S substituting for Ni at the Σ5 (210)[001] symmetric tilt grain boundary in fluorite NiSi2, one solute atom per 1.30 nm² / RPBE (remark: not checked against measurements) / segregation energy at the most stable site, relative to a substitutional site in bulk NiSi<sub>2</sub> (negative = favorable segregation) -2.42 eV